formula; symmetry; case; method; remark; result
monoclinic Sn4Se3S; Pm, #6; (102) surface plane, top layer Se, then Se and 2 Sn, from the bulk band edges; r2SCAN+rVV10; -; EA 4.20 eV
monoclinic dibarium titanate; P2_1/c, #14; Cr dopant on a Ti site; HSE06; further charges may be stable; "charge-state transition level (2+/+) referenced to the VBM 1.47 eV; charge-state transition level (2+/+) under the CBM 4.29 eV; charge-state transition level (+/0) referenced to the VBM 2.42 eV; charge-state transition level (+/0) under the CBM 3.35 eV; charge-state transition level (0/-) referenced to the VBM 4.40 eV; charge-state transition level (0/-) under the CBM 1.37 eV"
tetragonal Ta4WMn; P4/mmm, #123; (110) surface plane, top layer Ta4WMn, then Ta4WMn; r2SCAN; -; "surface relaxation Δz of the outer W atoms (relative to the slab center, outward positive) 0.02 angstrom; surface relaxation Δz of the outer Mn atoms (relative to the slab center, outward positive) -0.27 angstrom"
orthorhombic Ca2TiO4; Pnma, #62; (110) surface plane, top layer 2 O, then TiO, from the bulk band edges; r2SCAN; -; EA 2.35 eV
monoclinic Ca2LaNbO6; Pc, #7; Mg dopant on a La site; r2SCAN with HSE06 band edges; -; "0–0 transition energy for electron capture starting from charge state 0 4.00 eV; lattice reorganization energy λ (e⁻ capture, initial q = 0) 1.53 eV; mean phonon energy ħω for electron capture at q = 0 46 meV; Huang–Rhys factor (lower bound) for electron capture in the 0 charge state 33.3; classical electron capture barrier ΔE_b (initial charge 0) 0.99 eV; luminescence peak if a centre of charge 0 captures an electron radiatively 2.47 eV"
hexagonal gallium monosulfide; P-6m2, #187; F dopant on a S site, site 2i at 2/3 1/3 0.15; r2SCAN+rVV10 with HSE06 band edges; -; emission bandwidth at room temperature for electron capture by a center of charge +1 0.36 eV
RuIrO4; I41md; -; r2SCAN; -; "density of states at the Fermi level with spin-orbit coupling 0.28 per eV per atom; cohesive energy with SOC 5.08 eV/atom"
tetragonal copper zinc tin sulphide; I-4, #82; Sn on the Zn site; r2SCAN with HSE06 band edges; further charges may be stable; "0–0 transition energy for electron capture starting from charge state +2 0.68 eV; lattice reorganization energy λ (e⁻ capture, initial q = +2) 0.42 eV; mean phonon energy ħω for electron capture at q = +2 28 meV; Huang–Rhys factor (lower bound) for electron capture in the +2 charge state 15.2; classical electron capture barrier ΔE_b (initial charge +2) 0.04 eV"
C15b HfNi5; -; (100) surface plane, top layer a half-occupied layer of Ni, then 2 Ni; r2SCAN; -; direction-averaged surface stress (tensile positive) 1.5 N/m
tetragonal SrBiS2F; P4/nmm, #129; (100) surface plane, top layer SrBiS2F, then SrBiS2F, from the bulk band edges; r2SCAN+rVV10; -; ionisation energy 4.91 eV
orthorhombic HfTi2N; Cmmm, #65; (110) surface plane, top layer a half-occupied layer of Hf, then Ti; r2SCAN; -; surface relaxation Δz of the outer Hf atoms (relative to the slab center, outward positive) -0.26 angstrom
Ta5Ni4P4; I4/m; (100) surface, ending in half a plane of Ta over P; r2SCAN; -; surface relaxation Δz of the outer Ta atoms (relative to the slab center, outward positive) -0.20 angstrom